Computed values

Calculations on a (11-20)-oriented GeSi3 surface in R3m, no. 160 (H-passivated thin film, t = 5.8 Å) with RPBE yield a VBM depth below vacuum of 4.8 eV.